First-principles data

Formula	Space group	Method	g(E$_{F}$) [per eV per atom]
Ba2Pt3NbO12	C2	r2SCAN	0.19